MgSbS2Br [C2/m, #12]; r2SCAN+rVV10; mean Bader basin volume (Mg) 5.8 Å³; mean Bader basin volume (Sb) 21.8 Å³; mean Bader basin volume (S) 27.3 Å³; mean Bader basin volume (Br) 34.0 Å³
MnScInBr6 [P312]; r2SCAN+U+rVV10; quadrupole coupling size (Sc) 0.764 MHz; highest NQR line (Sc) 0.164 MHz; field gradient Vzz (In) -1.12 ×10²¹ V/m²; field gradient's asymmetry (In) 0.00; quadrupole coupling size (In) 20.9 MHz; highest NQR line (In) 3.48 MHz
SrCaLa2Ni [P4/mmm, #123]; r2SCAN; net magnetic moment 0.0 μB per atom
CsAgZnSe2 [Cmme, #67]; r2SCAN+rVV10; volume 28 Å³ per atom
TlBiCo2Cl8 [R-3, #148]; r2SCAN+U+rVV10 shifted to the HSE06 gap; refractive index at 589 nm (across c) 2.02; refractive index at 589 nm (along c) 2.05
Ni6SnTeSe [I4mm, #107]; r2SCAN; formation energy -0.2 eV per atom
Ca2IrPtAl4 [Amm2, #38]; r2SCAN (remark: metallic, and in good metals electrons carry most of the heat); bulk over shear modulus 1.49; longitudinal sound speed 4.53 km/s; transverse sound speed 2.70 km/s; mean sound speed 2.99 km/s; Debye temperature 327 K; minimum lattice thermal conductivity 0.75 W/(m K)
NiPd2Sn4 [R-3m]; r2SCAN; unscreened plasma energy of free electrons 6.36 eV; least unscreened plasma energy over polarisations 4.61 eV; lowest plasmon 14.21 eV; plasmonic quality −ε1/ε2 at 633 nm 0.20; sunlight absorbed by an opaque piece 33 %; daylight through a 10 nm film 19 %